Computed values

Cmcm LaRh(010) on Fm-3m NaH(100)
functional: r2SCAN+rVV10
shortest film–substrate distance: 2.76 angstrom
interface dipole potential step ΔV: 1.00 eV

monoclinic TiO (201) on top of hexagonal Sr (101̄1)
functional: r2SCAN+rVV10
interfacial work of separation: 1.89 J/m²
shortest film–substrate distance: 2.46 angstrom
contact potential difference Φ(TiO) − Φ(Sr): 0.01 eV

orthorhombic ZnGeN₂ (100) on top of orthorhombic ScAlN₂ (010) [wurtzite (10-10)]
functional: r2SCAN+rVV10
interfacial work of separation: 3.83 J/m²
shortest film–substrate distance: 1.92 angstrom
interface dipole potential step ΔV: 2.74 eV

Sn substituting for Ge or Si at the Ti₅Si₃(0001)/Si₀.₅Ge₀.₅(111) interface, impurity sheet density 1.88×10¹⁴ cm⁻²
functional: r²SCAN
remark: another sort of site lies lower; the contact is strongly strained; an idealized interface; this method failed its lab check
energy with respect to the main interfacial site when replacing germanium in the first atomic layer of Si₀.₅Ge₀.₅: 0.43 eV
ΔE (interstitial in Ti₅Si₃ interior minus main interface site): 0.76 eV
ΔE (substituting for Ti in bulk Ti₅Si₃, relative to the main interface site): 0.83 eV
ΔE (substituting for Si in bulk Ti₅Si₃, relative to the main interface site): 0.89 eV

Au (111) bonded to BaO (001) (rock salt type)
functional: r2SCAN+rVV10
interfacial spacing d: 2.92 angstrom

GaAs₁₋ₓSbₓ (x = 0.25)/InₓAl₁₋ₓAs (x = 0.875) heterojunction, strained to InP (001)
functional: HSE06 + spin-orbit coupling
conduction-band edge of In₀.₈₇₅Al₀.₁₂₅As above that of GaAs₀.₇₅Sb₀.₂₅: -0.259 eV
valence-band edge of GaAs₀.₇₅Sb₀.₂₅ above that of In₀.₈₇₅Al₀.₁₂₅As: 0.258 eV
calculated bandgap of GaAs₀.₇₅Sb₀.₂₅: 0.600 eV
calculated bandgap of In₀.₈₇₅Al₀.₁₂₅As: 0.600 eV

Fm-3m Ni(111) on Fm-3m GeTe(111)
functional: r2SCAN+rVV10
remark: this method failed a lab check: work of separation
interfacial work of separation: 1.69 J/m²

monoclinic LuTaO₄ (111̄) on an orthorhombic CaBr₂ (100) substrate
functional: r2SCAN+rVV10 with HSE06 band edges
valence-band edge of LuTaO₄ above that of CaBr₂: -1.08 eV
conduction-band edge of LuTaO₄ above that of CaBr₂: -1.26 eV

In0.6875Al0.3125As/GaAs0.75Sb0.25 on InP(001)
functional: HSE06 + spin-orbit coupling
conduction-band edge of GaAs₀.₇₅Sb₀.₂₅ above that of In₀.₆₈₇₅Al₀.₃₁₂₅As: 0.000 eV
valence-band edge of In₀.₆₈₇₅Al₀.₃₁₂₅As above that of GaAs₀.₇₅Sb₀.₂₅: -0.403 eV
calculated bandgap of In₀.₆₈₇₅Al₀.₃₁₂₅As: 1.003 eV
calculated bandgap of GaAs₀.₇₅Sb₀.₂₅: 0.600 eV

Sc₃CoC₄ contact on AlN (0001)
functional: r2SCAN with HSE06 band edges
remark: this method failed its lab check
Schottky barrier height for electrons: 2.28 eV
Schottky barrier height for holes: 3.33 eV

LaScO₃/YGaₓLu₁₋ₓO₃ (x = 0.25) heterojunction, strained to YGa₀.₂₅Lu₀.₇₅O₃ (001)
functional: a dielectric-dependent hybrid + spin-orbit coupling
valence-band edge of LaScO₃ above that of YGa₀.₂₅Lu₀.₇₅O₃: -0.350 eV
calculated bandgap of LaScO₃: 6.194 eV
calculated bandgap of YGa₀.₂₅Lu₀.₇₅O₃: 5.910 eV

LaC2 on diamond(111)
functional: r²SCAN
interfacial energy: 3.47 J/m²

α-Ti₃SiC₂ (0001) on top of cubic Rb₂S (111)
functional: r2SCAN+rVV10
shortest film–substrate distance: 2.58 angstrom

cubic NiAl (110) on top of tetragonal Ti₃Ge (110)
functional: r2SCAN+rVV10
interfacial work of separation: 2.98 J/m²
shortest film–substrate distance: 2.43 angstrom
contact potential difference Φ(NiAl) − Φ(Ti₃Ge): 1.22 eV

P63mc CdS(0001)A on P-3m1 Ge2Sb2Te5(0001)
functional: r2SCAN+rVV10
interfacial work of separation: 0.37 J/m²
shortest film–substrate distance: 3.15 angstrom
interface dipole potential step ΔV: 0.67 eV

cubic BaMoO₃ (100) on top of cation-ordered rock-salt Li₃NbO₄ (100)
functional: r2SCAN+rVV10
shortest film–substrate distance: 2.04 angstrom
interface dipole potential step ΔV: -0.08 eV